Computed values

Q: What does detailed balance with unit sticking on RPBE//rev-vdW-DF2 give for NiI₂* on Al-terminated Ni₂Al₃(101̄1) (remark: the same calculation in rev-vdW-DF2 missed its lab check on binding energies)?
A: The log10 k_des(200 °C) in s⁻¹ is -30.0, the log10 k_des(300 °C) in s⁻¹ is -21.8 and the log10 k_des(400 °C) in s⁻¹ is -16.0.

Task: estimate the detailed balance with unit sticking on optB88-vdW//rev-vdW-DF2 result for Pt(111) with adsorbed SiF₂ (remark: the same calculation in rev-vdW-DF2 missed its lab check on binding energies).
Answer: log10 k_des(200 °C) in s⁻¹ -16.9, log10 k_des(300 °C) in s⁻¹ -11.0 and log10 k_des(400 °C) in s⁻¹ -6.9

Q: What does detailed balance with unit sticking on rev-vdW-DF2 give for Rh(100) with adsorbed OCHCHCO (remark: this method missed its lab check on binding energies)?
A: The log10 k_des(200 °C) in s⁻¹ is -11.5, the log10 k_des(300 °C) in s⁻¹ is -6.1 and the log10 k_des(400 °C) in s⁻¹ is -2.3.

Task: estimate the detailed balance with unit sticking on optB88-vdW//rev-vdW-DF2 result for SiH₂I₂(ads) on Ti₅Si₃(0001) with Si/Ti termination (remark: the same calculation in rev-vdW-DF2 missed its lab check on binding energies; the program warned about an electronic state; an adsorbate has partly split; some starts fell apart, so it may be short-lived).
Answer: log10 k_des(200 °C) in s⁻¹ -15.5, log10 k_des(300 °C) in s⁻¹ -9.8 and log10 k_des(400 °C) in s⁻¹ -5.9

Q: What does detailed balance with unit sticking on rev-vdW-DF2 give for HCN* on Al/Cu-terminated η2-CuAl(001), Miller indices in the b < c < a setting (remark: this method missed its lab check on binding energies)?
A: The log10 k_des(200 °C) in s⁻¹ is 2.2, the log10 k_des(300 °C) in s⁻¹ is 4.6 and the log10 k_des(400 °C) in s⁻¹ is 6.4.

Task: estimate the detailed balance with unit sticking on r2SCAN+rVV10//rev-vdW-DF2 result for AlF2I adsorbed on Al-terminated NiAl(100) (remark: the same calculation in rev-vdW-DF2 missed its lab check on binding energies).
Answer: log10 k_des(200 °C) in s⁻¹ -15.8, log10 k_des(300 °C) in s⁻¹ -10.1 and log10 k_des(400 °C) in s⁻¹ -6.1

Q: What does detailed balance with unit sticking on optB88-vdW//rev-vdW-DF2 give for AlBrCl2 adsorbed on Al-terminated D023-ZrAl3(110) (remark: the same calculation in rev-vdW-DF2 missed its lab check on binding energies)?
A: The log10 k_des(200 °C) in s⁻¹ is -6.1, the log10 k_des(300 °C) in s⁻¹ is -2.1 and the log10 k_des(400 °C) in s⁻¹ is 0.7.

Task: estimate the detailed balance with unit sticking on rev-vdW-DF2 result for molecularly adsorbed cyclohexa-1,3-diene on iridium (100) (chd: 1,3-cyclohexadiene) (remark: this method missed its lab check on binding energies).
Answer: log10 k_des(200 °C) in s⁻¹ -13.0, log10 k_des(300 °C) in s⁻¹ -7.6 and log10 k_des(400 °C) in s⁻¹ -3.8